At the LAK on r²SCAN geometries level, an In atom (bonded to 5 O; to 4 O without the defect; 2.99 Å from the defect) at an O vacancy (charge +2; the missing O was bonded to 3 In; nearest metals In at 2.3 Å, In at 2.5 Å, In at 3.0 Å, In at 3.6 Å and In at 3.7 Å) in amorphous In-Zn-O with In:Zn = 5:1 (remark: such values missed their lab check, which had only other elements; a learned potential made the glass; includes a lasting rearrangement of the glass) shows a ¹¹⁵In nuclear quadrupole coupling constant (C_Q) of -283 MHz.